{"compound": "hexagonal GaN", "system": "Cd dopant on a Ga site neighboring a native Ga interstitial, charge +1, spin 1/2, about Cs symmetry, nucleus: N with 4 Ga at 1.94 to 1.97 Å, 2.79 Å from the atom with the most spin", "method": "HSE06", "remark": "this charge is never the stable one", "smallest-magnitude principal value of the ¹⁴N hyperfine tensor [MHz]": 26.0, "intermediate-magnitude principal value of the ¹⁴N hyperfine tensor [MHz]": 26.0, "largest-magnitude principal value of the ¹⁴N hyperfine tensor [MHz]": 35.0, "core spin-polarisation contribution to the ¹⁴N Fermi contact term [MHz]": -2.45}
{"compound": "h-BN", "space_group": "P63/mmc", "system": "Be dopant on a B site neighboring a Si dopant on a B site, at the measured lattice, charge +1, spin 1/2, about C1 symmetry, nucleus: N with 3 B at 1.44 to 1.48 Å, 2.51 Å from the atom with the most spin", "method": "HSE06", "smallest-magnitude principal value of the ¹⁴N hyperfine tensor [MHz]": -0.60, "intermediate-magnitude principal value of the ¹⁴N hyperfine tensor [MHz]": -1.07, "largest-magnitude principal value of the ¹⁴N hyperfine tensor [MHz]": 8.39, "core spin-polarisation contribution to the ¹⁴N Fermi contact term [MHz]": -3.17}
{"compound": "wurtzite AlN", "space_group": "P63mc", "system": "Mg on Al's site next to interstitial H, charge -1, spin 1/2, about Cs symmetry, nucleus: N with 3 Al at 1.84 to 1.87 Å, 1 Mg at 2.04 Å and 1 H at 2.07 Å, 2.07 Å from the atom with the most spin, mean of 2 alike", "method": "HSE06", "remark": "this charge is never the stable one", "smallest-magnitude principal value of the ¹⁴N hyperfine tensor [MHz]": 14.8, "intermediate-magnitude principal value of the ¹⁴N hyperfine tensor [MHz]": 14.8, "largest-magnitude principal value of the ¹⁴N hyperfine tensor [MHz]": 29.5, "core spin-polarisation contribution to the ¹⁴N Fermi contact term [MHz]": -4.51}